- beta-Ga2O3 (010) (clean surface), F atom (bonded to Ga of the surface) of reacted MoF6 (split into F4Mo (on Ga and O) and 2 × F (on Ga)), adsorption density 0.73 nm⁻²: r2SCAN ΔSCF on r2SCAN+rVV10 geometries (remark: not checked against measurements; the surface is metastable, as it has a lower form; other products may be lower) F 1s binding energy shift relative to F bonded to Mo in gas-phase MoF6 -3.63 eV, initial-state contribution to the fluorine 1s chemical shift from fluorine bonded to molybdenum in MoF6 vapour -3.11 eV, final-state contribution to the F 1s core-level shift relative to F bonded to Mo in gas-phase MoF6 -0.52 eV
- bare α-Al2O3(0001), F atom (bonded to Ta; one of 2 alike) of intact adsorbed TaF5, coverage 0.73 per nm²: HSE06 ΔSCF on r2SCAN+rVV10 geometries (remark: not checked against measurements) ΔBE F 1s vs. gaseous TaF5 reference averaged over 5 F atoms bonded to Ta -3.30 eV
- bare monoclinic ZrO2(-111), F atom (bonded to 3 Zr of the surface) of reacted CF2 (split into CF (on O and Zr) and F (on Zr)), coverage 0.75 per nm²: HSE06 ΔSCF on r2SCAN+rVV10 geometries (remark: not checked against measurements; other products may be lower) F 1s binding energy shift relative to F bonded to C in gas-phase CF2 -6.56 eV
- pristine (101) facet of anatase TiO2, F atom (bonded to Ti of the surface; F-surface Ti 1.81 Å) of reacted NF3 (split into NO (with O from the slab, with no bond to the surface) and 3 × F (on Ti)), adsorption density 0.86 nm⁻²: PBEsol ΔSCF on r2SCAN+rVV10 geometries (remark: not checked against measurements; other products may be lower) F 1s binding energy shift relative to F bonded to N in gas-phase NF3 -5.30 eV
- fluorite CaF2, (La_Ca + F_i) complex, charge 0, atom: F with 1 La at 2.42 Å, 8 F at 2.46 to 2.57 Å and 5 Ca at 2.67 to 2.80 Å, part of the defect: PBEsol ΔSCF on r2SCAN geometries (remark: such values missed their lab check, which had only other elements) F 1s core-level shift (CLS) referenced to the ideal bulk crystal -1.26 eV
- gaseous chlorine trifluoride (ClF3), F atom (bonded to Cl; F-Cl 1.61 Å), isolated, in vacuum: all-electron r2SCAN ΔSCF on r2SCAN+rVV10 geometries F 1s binding energy shift relative to F bonded to H in gas-phase HF 0.48 eV
- bare Pd(111), F atom (bonded to 3 Pd of the surface; one of 2 alike) of reacted ClF3 (split into Cl (on Pd) and 3 × F (on Pd)), coverage 0.95 per nm²: r2SCAN ΔSCF on r2SCAN+rVV10 geometries (remark: not checked against measurements; other products may be lower) ΔE_B(F 1s) + Φ(adsorbate-free surface), relative to the average over 3 F bonded to Cl in gaseous ClF3 -6.01 eV, initial-state part of the F 1s shift (relative to F bonded to Cl in gaseous ClF3, a mean over 3 such atoms, after adding the adsorbate-free surface's work function) -2.22 eV, final-state (screening) part of the F 1s shift (relative to F bonded to Cl in gaseous ClF3, a mean over 3 such atoms, after adding the adsorbate-free surface's work function) -3.79 eV
- (111)-oriented TiN with one NH on every N site of the next growth layer, F atom (in F2HN, which has no bond to the surface; bonded to N; one of 2 alike) of reacted NF3 (split into F2HN (with H from the slab, with no bond to the surface) and F (on Ti)), adsorption density 1.08 nm⁻²: PBEsol ΔSCF on r2SCAN+rVV10 geometries (remark: not checked against measurements; an idealized termination; other products may be lower; a charge-transfer final state, so the main line may lie higher) F 1s binding energy shift relative to F bonded to N in gas-phase NF3 (work function of the adsorbate-free surface added) -5.80 eV